MgZnO₂ (Fd-3m) by r²SCAN → formation energy from the elements -2.25 eV atom⁻¹
Ni3Ga2Ge (P-6m2) by r²SCAN → formation energy from the elements -0.37 eV atom⁻¹
CoCuAl₂ (Fm-3m) by r²SCAN → formation energy from the elements -0.34 eV atom⁻¹
CaRh₂Ga₂ (I4/mmm) by r²SCAN → formation energy from the elements -0.78 eV atom⁻¹
Y₂W₃O₁₂ (yttrium tungstate) (R-3c) by r²SCAN → formation energy from the elements -2.85 eV atom⁻¹ [experiment: Y2W3O12 (Pbcn): formation enthalpy = -4740 kJ/mol]
AgF₂ (silver difluoride) (I4/mcm) by r²SCAN → formation energy from the elements -1.31 eV atom⁻¹ [experiment: AgF2 (Pbca): formation enthalpy = -354 kJ/mol (298.15 K)]
YPaO₄ (I4₁/amd) by r²SCAN → formation energy from the elements -4.02 eV atom⁻¹
MgTi2O2(AsO4)2 (P21/c) by r2SCAN+rVV10 → formation energy from the elements -2.43 eV atom⁻¹